Computed values

When a surface Al atom (bonded to 6 Ru and 3 Al, and to C and Co of the adsorbate; 0.1 Å below the adsorbate-free surface's top heavy atom) beside reacted Co(CO)3(NO) (split into C2CoNO3 (on Al and Ru) and CO (on Ru)) on bare RuAl(110) (coverage 1.00 per nm²) is calculated with RPBE ΔSCF on r2SCAN+rVV10 geometries (remark: its lab check passed, but had no case like this; other products may be lower), the core-level Al 2p3/2 binding-energy shift (relative to the substrate's own line) is 0.40 eV.
We ran PBEsol ΔSCF on r2SCAN+rVV10 geometries on a surface Al atom (bonded to 6 Ni and 4 Al, and to N of the adsorbate; 0.1 Å above the adsorbate-free surface's top heavy atom) beside intact adsorbed N2O on clean (110)-oriented NiAl surface (coverage 1.08 per nm²) (remark: its lab check passed, but had no case like this; at best metastable, as a reacted form is lower) and found that its core-level Al 2p3/2 binding-energy shift (relative to the substrate's own line) is 0.26 eV.
We ran PBEsol ΔSCF on r2SCAN+rVV10 geometries on a surface Al atom (bonded to 5 O, and to F of the adsorbate; 2.1 Å below the adsorbate-free surface's top heavy atom) beside intact adsorbed CH2F2 on a-Al₂O₃ functionalized with OH at 7.2 groups/nm² (coverage 0.90 per nm²) (remark: its lab check passed, but had no case like this; one small patch, and a learned potential made the glass; the surface is metastable, as it has a lower form) and found that its core-level Al 2p3/2 binding-energy shift (relative to the substrate's own line) is 0.87 eV.
When an Al atom (in C4H10AlO; bonded to O and C, and to 2 N of the surface) of the adsorbed product of the step N-H* + AlMe2(OiPr) → N-AlMe(OiPr)* + CH4 on AlN(10-10), with one NH2 on each top Al and one H on each top N (coverage 1.08 per nm²) is calculated with r2SCAN ΔSCF on r2SCAN+rVV10 geometries (remark: its lab check passed, but had no case like this; the product may have lower forms), the core-level Al 2p3/2 binding-energy shift (relative to the substrate's own line) is 0.14 eV, the initial-state part of the Al 2p3/2 shift (relative to the substrate's own line) is -0.26 eV and the final-state (screening) part of the Al 2p3/2 shift (relative to the substrate's own line) is 0.40 eV.
When an Al atom (in C4H10Al; bonded to 2 C, and to Cl of the surface) of reacted AlEt3 (split into C4H10AlCl (with Cl from the slab, with no bond to the surface) and C2H5 (on Si)) on Cl-terminated Si(100)-(2×1) (one Cl per dimer atom) (coverage 0.85 per nm²) is calculated with PBEsol ΔSCF on r2SCAN+rVV10 geometries (remark: not checked against measurements; other products may be lower), the core-level Al 2p3/2 binding-energy shift (relative to Al bonded to 3 C in gaseous AlEt3) is -0.22 eV.
We ran r2SCAN ΔSCF on r2SCAN+rVV10 geometries on an Al atom (bonded to 3 C, and to O of the surface) of intact adsorbed AlEt3 on bare a-InGaZnO₄ (coverage 0.86 per nm²) (remark: not checked against measurements; one small patch, and a learned potential made the glass; at best metastable, as a reacted form is lower) and found that its core-level Al 2p3/2 binding-energy shift (relative to Al bonded to 3 C in gaseous AlEt3) is -0.20 eV, its initial-state part of the Al 2p3/2 shift (relative to Al bonded to 3 C in gaseous AlEt3) is 1.01 eV and its final-state (screening) part of the Al 2p3/2 shift (relative to Al bonded to 3 C in gaseous AlEt3) is -1.21 eV.
We ran r2SCAN ΔSCF on r2SCAN+rVV10 geometries on an Al atom (bonded to 3 C, and to O of the surface) of intact adsorbed AlEt3 on low-cristobalite SiO₂ (101) facet carrying trimethylsilyloxy groups at 2.4/nm² and OH at 2.4/nm² (coverage 0.61 per nm²) (remark: not checked against measurements; one of several forms of this termination) and found that its core-level Al 2p3/2 binding-energy shift (relative to Al bonded to 3 C in gaseous AlEt3) is -2.01 eV, its initial-state part of the Al 2p3/2 shift (relative to Al bonded to 3 C in gaseous AlEt3) is -1.07 eV and its final-state (screening) part of the Al 2p3/2 shift (relative to Al bonded to 3 C in gaseous AlEt3) is -0.94 eV.